First-principles data

polonium(IV) oxide in Fm-3m, (001) plane strained biaxially by +3%
functional: DFT-HSE06
remark: without LO-TO splitting
highest phonon wavenumber at q = 0 (without LO–TO splitting): 483 1/cm

TaV5W2 in I4/mmm
functional: DFT-PBEsol
remark: without LO-TO splitting
highest phonon wavenumber at q = 0 (without LO–TO splitting): 290 1/cm

ordered KNa0.5Li0.5Se in P-4m2
functional: DFT-PBEsol
remark: without LO-TO splitting
highest phonon wavenumber at q = 0 (without LO–TO splitting): 287 1/cm

Ga6N8SnZn in P-42m
functional: PET-OMat-S (machine-learned potential)
remark: without LO-TO splitting
highest phonon wavenumber at q = 0 (without LO–TO splitting): 680 1/cm

Hg2S3Se3Zn4 in P3m1
functional: SevenNet-0 (machine-learned potential)
remark: without LO-TO splitting
highest phonon wavenumber at q = 0 (without LO–TO splitting): 291 1/cm

HgP2 in P6_3/mmc, at 4 GPa
functional: vdW-DF
remark: doubtful: it relaxed to a cell whose proportions differ from the given one's by over 8%; without LO-TO splitting
highest phonon wavenumber at q = 0 (without LO–TO splitting): 462 1/cm

titanium trisulphide in Cmcm
functional: PET-MAD-S 1.6+D3(BJ) (machine-learned potential)
remark: without LO-TO splitting
highest phonon wavenumber at q = 0 (without LO–TO splitting): 573 1/cm
experiment: TiS3 (P21/m): highest zone-centre phonon 559 cm⁻¹ (Ag diatomic S-S stretch, Raman)

B3N2P in C222
functional: PET-MAD-S 1.6 (machine-learned potential)
remark: without LO-TO splitting
highest phonon wavenumber at q = 0 (without LO–TO splitting): 1121 1/cm

S4Sc2Zr in Cmmm
functional: DFT-HSE06
remark: without LO-TO splitting
highest phonon wavenumber at q = 0 (without LO–TO splitting): 344 1/cm

ordered HfS1.5Se0.5 in C2/m
functional: PET-MAD-S 1.6+D3(BJ) (machine-learned potential)
remark: without LO-TO splitting
highest phonon wavenumber at q = 0 (without LO–TO splitting): 318 1/cm

CaSb2S3O in Cm
functional: DFT-r2SCAN
remark: without LO-TO splitting
highest phonon wavenumber at q = 0 (without LO–TO splitting): 573 1/cm

NiAuSn2 in P-3m1
functional: DFT-PBEsol
remark: without LO-TO splitting
highest phonon wavenumber at q = 0 (without LO–TO splitting): 227 1/cm